Computed values

With r2SCAN+rVV10, we obtain for BuPO3H2 adsorbed on bare Mo(110) (coverage 0.65 per nm², intact) a total Bader charge summed over the adsorbate atoms, net of nuclear charge of -0.16 e and an adsorbate-induced work-function shift, Δφ of -0.83 eV.

With rev-vdW-DF2, we obtain for RuF adsorbed on the Ru(0001) surface precovered with 5.9 × 10^14 I atoms/cm² (A = 1.02 nm²) a q_Bader(ads) of -0.30 e, a ΔWF on adsorption of -0.03 eV and a top harmonic vibrational frequency of the adsorbed species of 403 1/cm.